Calculated properties

Within rev-vdW-DF2//r2SCAN+rVV10, the reaction 1/2 O2(g) → O(surface) on diamond(100)(2×1) + 23.7 O/nm², adsorbed on the bare symmetric-dimer surface (cell area 1.01 nm²) (remark: r2SCAN+rVV10 missed its lab check on metals; a rebuilt layer, which a real surface needn't reach; r2SCAN+rVV10's magnetism here may be an artefact) is found to have a mean ΔE$_{rxn}$ from zero up to this coverage of -2.48 eV and an avg. reaction energy, initial coverage 15.8 nm⁻², final coverage as stated of -1.59 eV.
A Si atom (in C6H15O3Si; bonded to 3 O, and to O of the surface) of reacted Si(OEt)4 (split into C6H15O3Si (on Ir and O) and C2H5O (on Ir)) on Ir(111), with a quarter layer of O in fcc hollows (2×2) (coverage 0.98 per nm²) was studied in r2SCAN+rVV10 (remark: other products may be lower), where its shortest Si–O bond length equals 1.63 Å, its largest bonded Si–O distance equals 1.70 Å, its Si(adsorbate)-O(surface) bond distance equals 1.59 Å and its z − z(top heavy atom of the adsorbate-free surface) equals 1.8 Å.
An O atom (in CH3O3S, which has no bond to the surface; bonded to S; accepting an H bond from N; one of 3 alike) of reacted MeSO3H (split into CH3O3S (with no bond to the surface) and H (on N)) on β-Si3N4(0001) with 6.0 NH2 and 6.0 NH per nm² (coverage 0.67 per nm²) was studied in r2SCAN+rVV10 (remark: other products may be lower), where its d_O-S equals 1.46 Å, its H···A contact length of the accepted hydrogen bond (D = N) equals 1.98 Å and its z − z(top heavy atom of the adsorbate-free surface) equals 1.7 Å.
the gas-phase dissociative electron attachment e⁻ + Ir(iPr-amd)(CO)2 → Ir(iPr-amd)(CO)⁻ + CO (iPr-amd: N,N'-diisopropylacetamidinato) was studied in B2GP-PLYP-D3(BJ)//ωB97X-D3(BJ) (remark: not checked against measurements), where its thermochemical threshold at 0 K equals 1.72 eV.